{"formula": "Cd5SSeTe3", "sg": "R3m, rhombohedral", "case": "R3m order with 29% unlike pairs", "xc": "HSE06", "remark": "doubtful: it includes the strain energy of another functional's geometry", "total energy with respect to the R3m configuration with 14% unlike-atom pairs [meV per atom]": 1.197}